BiAs₃ in Pmm2
functional: r2SCAN+rVV10
average QTAIM charge of Bi: 0.61 e
average QTAIM charge of As: -0.20 e